DFT results

monoclinic Al4AsP3 [Cm, no. 8] by GFN1-xTB (tight binding) -> atomic volume 21.4 Å³/atom
tetragonal InGa2Bi3 [I-4m2, no. 119] by PET-OMat-S (machine-learned potential) -> c44 20.87 GPa, Voigt-Reuss-Hill Poisson ratio ν_VRH 0.301, longitudinal sound velocity v_l (polycrystalline) 2.819 km/s, transverse elastic wave velocity in the polycrystal 1.504 km/s, θ_D from the mean sound velocity 151.6 K
rhombohedral CsRbO6Cl2 [R3m, no. 160] by DFT-PBE -> lattice parameter a 6.238 Å, c-axis lattice parameter 18.68 Å
orthorhombic gallium monoarsenide [Cmc21, no. 36], neutral As vacancy (V_As), biaxially strained by +1% in the (10-10) plane, supercell of 32 atoms, arsenic-rich by DFT-PBEsol -> formation energy E_f 3.12 eV
orthorhombic GeSc2SeS3 [Imm2, no. 44] by DFT-PBE -> m_h* (harmonic average over directions) 0.208 m₀, mixing energy relative to GeSc2Se4 and GeSc2S4 in the I-4m2 structure 17.98 meV/atom
trigonal SnHf3O8 [P3m1, no. 156] by DFT-PBEsol -> lattice parameter a 6.306 Å, c-axis lattice parameter 10.29 Å, ρ 3.665 g cm⁻³, mean distance to the closest neighbouring atom 1.928 Å, mean interatomic distance between hafnium and its 4 nearest neighbouring atoms 1.930 Å
monoclinic NbVO5 [Cm, no. 8] by B3LYP -> calculated largest energy gap near the Fermi level 3.479 eV, calculated HOMO-LUMO gap 3.479 eV
K2Na3Cl5 [I4/mmm] by r2SCAN0+D4 -> calculated smallest direct gap 7.447 eV
monoclinic Sc2Y3AlN6 [P2/m, no. 10], neutral Y vacancy (V_Y) (site 1 of 2), 24-atom simulation cell, with respect to the elemental phases by DFT-PBE -> formation energy E_f 8.25 eV
tetragonal HfZrN2 [P4/mmm, no. 123] by DFT-PBEsol -> θ_D from the mean sound velocity 575.3 K
MnPSe3 [C2/m] by DFT (LDA) -> magnetic moment per atom 0.92 μ_B/atom
monoclinic MgCdZn2Sn2O8 [C2/m, no. 12] by DFT-PBEsol -> formation energy per atom -1.61 eV atom⁻¹
trigonal HfSiC2 [P3m1, no. 156], Al dopant on a Si site (Al_Si) (site 3 of 3), 1 out of 9 by DFT-PBE (remark: doubtful: it includes the strain energy of another functional's geometry) -> substitutional energy 0.99 eV
cubic cobalt metal [Fm-3m, no. 225], (110)-oriented surface, film 8.6 angstroms in thickness by MEAM (force field) -> surface energy per unit area 2.25 J/m²; vs experiment: Co (Fm-3m): mean surface energy 2.282 J/m² (high temperature, near melting point)
hcp Ni [P63/mmc], (0001) surface, 14.1 Å film by MEAM (force field) -> surface energy per unit area 1.55 J/m²; vs experiment: Ni (Fm-3m): mean surface energy 1.86 J/m² (in ultra high vacuum or helium)
trigonal NbWSe3Te [P3m1, no. 156], Ta dopant on a Nb site (Ta_Nb), 1 out of 4 by rev-vdW-DF2 (remark: doubtful: the average over energy may be far from the value at the Fermi level itself, and can even change the other way) -> electronic density of states near the Fermi level (within about 0.4 eV) 0.451 states/eV per atom
orthorhombic Sc2InGaN4 [Pmm2, no. 25] by DFT-PBEsol -> relative permittivity ε_r (electronic contribution, averaged over directions) 9.299, n_avg (long-wavelength limit, mean over directions) 3.049
diantimony trisulfide, Ti dopant on a Sb site (Ti_Sb) (3-fold site) in a sheet, 1 out of 12 by DFT-PBEsol -> calculated largest energy gap near the Fermi level 1.111 eV, calculated HOMO-LUMO gap 0.000 eV
trigonal WTiMo2Te8 [P3m1, no. 156], neutral Ti antisite on the Mo site (Ti_Mo) (site 1 of 2), 36-atom simulation cell, with respect to the elemental phases by PET-OMAD-S (machine-learned potential) (remark: doubtful: it includes the strain energy of another functional's geometry) -> formation energy E_f -1.15 eV
matlockite-type BaFCl, S dopant on a Cl site (S_Cl), 1 out of 8 by DFT-PBEsol -> total spin moment m_s of the cell 1 Bohr magnetons, maximum site-projected spin moment 0.431 Bohr magnetons
monoclinic bismuth antimonide [P21/m, no. 11], (010)-oriented surface, film 9.0 angstroms in thickness by DFT-PBE -> work function 4.11 eV
tetragonal CuSn3O4 [P4mm, no. 99], Al dopant on a Sn site (Al_Sn) (site 3 of 3), with 16.7% aluminum by r2SCAN+rVV10 -> lattice parameter a 3.847 Å, c-axis lattice parameter 8.740 Å, ⟨d_NN⟩ (dopant site, 4-fold coordination) 1.843 Å, change in average atomic volume -0.578 %
tetragonal RuRhAl2 [P4/mmm, no. 123], (110)-oriented surface, film 6.3 angstroms in thickness by BLYP -> work function 4.36 eV
orthorhombic W2MoSi6 [Fmmm, no. 69], (001)-oriented surface, film 20.4 angstroms in thickness by WC -> electronic density of states near the Fermi level (within about 0.2 eV) 0.307 states/eV per atom